Calculated properties

According to r2SCAN ΔSCF on r2SCAN+rVV10 geometries, a C atom (in a molecule with no bond to the surface; bonded to N and 2 C; C-N 1.36 Å, C-C 1.40 to 1.41 Å) of intact adsorbed benzotriazole on silanol-terminated SiO₂ (α-cristobalite, (101) face) with 4.9 single ≡Si–OH sites per nm² (adsorbed at a surface density of 0.61 × 10¹⁴ per cm²) (remark: not checked against measurements) has a core-level C 1s binding-energy shift (relative to C bonded to N and 2 C in gaseous benzotriazole, 1.36, 1.39 and 1.41 Å from its heavy neighbours) of -0.03 eV, an initial-state part of the C 1s shift (relative to C bonded to N and 2 C in gaseous benzotriazole, 1.36, 1.39 and 1.41 Å from its heavy neighbours) of 0.61 eV and a final-state (screening) part of the C 1s shift (relative to C bonded to N and 2 C in gaseous benzotriazole, 1.36, 1.39 and 1.41 Å from its heavy neighbours) of -0.64 eV.